DFT results

We ran DFT-PBEsol on the (110) surface of ZrTiO4 (C2/m) (11.0 Å film) and found that its ionization potential (IP) is 7.10 eV.

We ran DFT-PBE on the (11$\bar{2}$0) surface of delafossite AlAuO$_{2}$ (No. 166) (8.7 Å thick film) and found that its ionization potential (IP) is 4.56 eV.

When a sheet of InSe (R3m) (2 layers) is calculated with PBE+D4, the ionization potential (IP) is 5.73 eV.

When the (001) surface of ZnP$_{2}$O$_{6}$ (zinc metaphosphate) (No. 15) (9.5 Å thick film) is calculated with PBE0@PBE, the ionization potential (IP) is 9.05 eV.

When a sheet of Ga3TeS2 is calculated with DFT (LDA), the ionization potential (IP) is 5.74 eV.

We ran DFT (LDA) on the (001) surface of ordered Ge$_{0.5}$Si$_{0.5}$O$_{2}$ (No. 113) (16.7 Å thick film) and found that its ionization potential (IP) is 6.69 eV.

We ran r2SCAN+rVV10 on a sheet of BiNbS2Se2 (Pm) (1 layer) (remark: doubtful) and found that its ionization potential (IP) is 5.73 eV.

We ran DFT-r2SCAN on the (010) surface of alpha-lead difluoride (No. 62) (3.9 Å thick film) and found that its ionization potential (IP) is 7.12 eV.

We ran DFT (LDA) on the (010) surface of ordered Ge$_{2.5}$Si$_{1.5}$C (No. 8) (3.7 Å thick film) and found that its ionization potential (IP) is 5.04 eV.

We ran PBE+rVV10L on an ultrathin sheet of BiSbTe$_{3}$ and found that its ionization potential (IP) is 5.12 eV.

We ran DFT-PBE on the (100) surface of KLaO$_{6}$Ti$_{2}$ (No. 121) (11.1 Å thick film) and found that its ionization potential (IP) is 5.94 eV.

We ran PBE+D3(BJ) on the (11$\bar{2}$0) surface of ordered In$_{0.5}$Ga$_{0.5}$Sb (No. 156) (6.7 Å thick film) and found that its ionization potential (IP) is 4.75 eV.